Ti<sub>2</sub>WB<sub>2</sub> (P4/mbm), (301) surface plane by r²SCAN => surface energy per unit area 3.28 J/m2
LiNiBi2 (P-3m1), (10-10) surface, no spin by r²SCAN => surface energy per unit area 0.62 J/m2
Al<sub>2</sub>SbAs (I-42d), (211) surface plane by r2SCAN+rVV10 => surface energy per unit area 0.94 J/m2
AgSn<sub>2</sub>Sb<sub>3</sub> (Cc), (110) surface plane by r²SCAN => surface energy per unit area 0.45 J/m2
MoRu2 (C2/m), (100) surface by r²SCAN => surface energy per unit area 3.05 J/m2
HfRh<sub>6</sub>SiP<sub>3</sub> (P-6), (11-21) surface plane by r²SCAN => surface energy per unit area 1.75 J/m2
BaIn<sub>2</sub> (Imma), (112) surface plane by r²SCAN => surface energy per unit area 0.62 J/m2
SrPbO<sub>3</sub> (P-1), (110) surface plane by r²SCAN => surface energy per unit area 0.74 J/m2
In16SnGe7Te32 (I-4), (123) surface by r²SCAN (remark: perhaps lowered by a distortion) => surface energy per unit area 0.21 J/m2
AgMg<sub>2</sub>InS<sub>4</sub> (Cm), (11-1) surface plane by r²SCAN => surface energy per unit area 0.51 J/m2
Co2Be (I4/mmm), (107) surface by r²SCAN => surface energy per unit area 2.73 J/m2
Th<sub>5</sub>As<sub>4</sub>Se (Immm), (105) surface plane by r2SCAN+rVV10 => surface energy per unit area 1.04 J/m2
HfVW (Imma), (101) surface plane by r²SCAN => surface energy per unit area 2.80 J/m2
C<sub>3</sub>S<sub>2</sub> (Cmce), (203) surface plane by r2SCAN+rVV10 => surface energy per unit area 0.13 J/m2
LaIn<sub>4</sub> (Cmmm), (151) surface plane by r²SCAN => surface energy per unit area 0.63 J/m2
MgCd<sub>3</sub>Se<sub>4</sub> (Pmn2<sub>1</sub>), (210) surface plane by r2SCAN+rVV10 => surface energy per unit area 0.47 J/m2
HfTi<sub>2</sub>O<sub>6</sub> (Pbcn), (311) surface plane by r2SCAN+rVV10 => surface energy per unit area 1.43 J/m2
pyrochlore Bi<sub>2</sub>Ir<sub>2</sub>O<sub>7</sub>, (331) surface plane by r2SCAN+rVV10 => surface energy per unit area 1.42 J/m2
InHf<sub>4</sub>S<sub>8</sub> (R-3m), (0001) surface plane by r2SCAN+rVV10 => surface energy per unit area 0.14 J/m2
1T-ZrSe<sub>2</sub>, (0001) surface plane by r2SCAN+rVV10 => surface energy per unit area 0.16 J/m2
Y<sub>2</sub>Cu<sub>7</sub> (R-3m), (11-20) surface plane by r²SCAN => surface energy per unit area 1.47 J/m2
CuPSe (Pnma), (100) surface plane by GGA-PBEsol => surface energy per unit area 0.43 J/m2
ZrMoN2 (Pnma), (212) surface by r²SCAN => surface energy per unit area 2.18 J/m2
D022 TaNi<sub>3</sub> (I4/mmm), (110) surface plane, spin polarisation off by r²SCAN => surface energy per unit area 2.95 J/m2